DFT results

Within DD-PBE0 on HSE06 geometries, a Cl–Sc defect pair (Cl_C–Sc_Si) in 4H-carborundum in P6_3mc (4H polytype, charge +1, spin 1/2, on the quasi-cubic site of C and the quasi-cubic site of Si, about Cs symmetry, nucleus: Si with 3 C at 1.83 to 1.84 Å, 1 Cl at 2.53 Å and 2 Si at 2.60 to 2.61 Å, with the most spin) is found to have a net spin on the atom (in its Voronoi cell) of 0.341 electrons. Within r²SCAN on HSE06 geometries, a Lu–Nb defect pair (Lu_Hf–Nb_Hf) in baddeleyite-type hafnium(IV) oxide (charge -1, spin 1/2, about C1 symmetry, nucleus: O with 1 Nb at 2.02 Å and 2 Hf at 2.07 to 2.12 Å, 2.02 Å from the atom with the most spin) is found to have a net spin on the atom (in its Voronoi cell) of 0.031 electrons. A La–Ti defect pair (La_Zr–Ti_Hf) in hafnium zirconate (HfZrO4) in Pc (polar orthorhombic phase, Hf and Zr in alternate (001) planes, charge 0, spin 1/2, about C1 symmetry, nucleus: Hf with 7 O at 2.01 to 2.32 Å, 2.14 Å from the atom with the most spin) was studied in DD-PBE0 on HSE06 geometries (remark: a lower, rearranged state exists), where its net spin on the atom (in its Voronoi cell) equals 0.000 electrons. A substitutional vanadium impurity at the La site in hexagonal lanthanum sesquioxide in P-3m1 (charge 0, spin 1, about C3v symmetry, nucleus: V with 4 O at 1.91 to 1.97 Å, part of the defect and with the most spin) was studied in PBEsol on HSE06 geometries, where its net spin on the atom (in its Voronoi cell) equals 1.758 electrons. A substitutional Nb impurity at the Si site in zinc blende SiGe in F-43m (an ordered alloy, charge -1, spin 1, about Td symmetry, nucleus: Si with 4 Ge at 2.40 Å, 6.79 Å from the atom with the most spin, mean of 12 alike, the higher in isotropic coupling's size of 2 such) was studied in DD-PBE0 on HSE06 geometries, where its net spin on the atom (in its Voronoi cell) equals 0.001 electrons. A B–Ga defect pair (B_Ga–Ga_As) in zinc blende gallium monoarsenide (charge -1, spin 1/2, about Cs symmetry, nucleus: Ga with 4 As at 2.46 to 2.47 Å, 6.21 Å from the atom with the most spin, mean of 2 alike) was studied in PBEsol on HSE06 geometries, where its net spin on the atom (in its Voronoi cell) equals 0.023 electrons. Y on Hf's site in HfSiO4 in I41/amd (charge 0, spin 1/2, about C1 symmetry, nucleus: Hf with 8 O at 2.04 to 2.29 Å, 2.11 Å from the atom with the most spin) was studied in DD-PBE0 on HSE06 geometries (remark: the defect's images may have set the spin's place), where its net spin on the atom (in its Voronoi cell) equals -0.013 electrons. An As–Ga defect pair (As_Si–Ga_Si) in α-quartz silicon(IV) oxide (charge +1, spin 1/2, about C1 symmetry, nucleus: Ga with 4 O at 1.75 to 1.94 Å, part of the defect, 1.94 Å from the atom with the most spin) was studied in PBEsol on HSE06 geometries (remark: HSE06, which gave the structure, may spread the hole too far), where its net spin on the atom (in its Voronoi cell) equals -0.007 electrons.